| Crystal | Space group | Method | Result |
|---|---|---|---|
| LiSi2BO6 | C2, no. 5 | DD-r²SCANH | calculated bandgap energy 10.3 eV |
| STF-type SiO2 (309 K, 1 bar) | - | PBE-D3(BJ) | energy ΔE above the quartz-type phase 10.8 kJ/mol per T |